rVV10 run on VHf₃Se₆Te₂ (No. 6) finished: bulk modulus K = 34 GPa
r2SCAN run on Al5PAsSb3 (R3m), (11-20) surface, 6.3 Å film finished: specific surface energy = 0.70 J m-2